Simulation summary

## monoclinic Nb2VS6 [No. 8]
vdW-DF2 results
magnetization M: 0.3 μB per atom

## orthorhombic FeIr2Rh [No. 25]
DFT-HSE06 results
remark: not the ground state
magnetization M: 0.9 μB per atom

## Zr3Fe2Ir [P4/mmm], (110) surface, 9.0 Å film
DFT (LDA) results
magnetization M: 0.2 μB per atom

## rhombohedral BaIrNiCu [No. 160], (11-20) facet, 4.2 Å film
DFT-r2SCAN results
magnetization M: 0.2 μB per atom

## Ca6CoNiMn2O12 [R32]
r2SCAN0 results
remark: not the ground state
magnetization M: 0.5 μB per atom

## monoclinic HgIrCl6 [No. 5], freestanding sheet, 2 layers
r2SCAN+D3(BJ) results
magnetization M: 0.1 μB per atom

## Ni5Al [P-62m], (10-10) surface, 11.2 Å film
DFT-HSE06 results
magnetization M: 0.6 μB per atom

## tetragonal MgPt4Ni4 [No. 139]
vdW-DF2 results
magnetization M: 0.3 μB per atom